Computed values

Q: What does r2SCAN give for neutral Zn on the Cu site (site 1 of 2) in orthorhombic Ca-Cu-Zn compound Ca$_2$Cu$_3$Zn (Fmmm) (36-atom supercell)?
A: The N(E) within ~0.4 eV of E$_F$ is 0.442 states/eV per atom.

Q: What does PET-OMAD-S (machine-learned potential) give for orthorhombic Ca$_2$CdAsSb (Cmc2$_1$)?
A: The heat of formation is -0.89 eV/atom.

Task: estimate the SevenNet-0 (machine-learned potential) result for rhombohedral mercury zinc sulfide HgZn$_2$S$_3$ (R3m).
Answer: shear modulus (VRH average) 21.69 GPa, Young's modulus E in the Hill approximation 57.99 GPa, elastic constant C$_{11}$ 89.32 GPa, elastic constant C$_{12}$ 47.16 GPa, elastic constant C$_{13}$ 39.02 GPa and elastic constant C$_{33}$ 104.1 GPa

Q: What does mBEEF give for monoclinic Zr$_4$C$_2$O (C2/m)?
A: The calculated band gap E$_g$ is 0.00 eV.